DFT results

SrPbHf$_2$S$_4$O$_2$ [Imm2, No. 44] was studied in hybrid DFT (HSE06), where its calculated energy band gap equals 2.15 eV.
YSc$_2$GaN$_4$ [Cmmm, No. 65] (biaxially strained by -2.4% in the (001) plane, cell otherwise fixed) was studied in r2SCANh, where its calculated energy band gap equals 1.38 eV.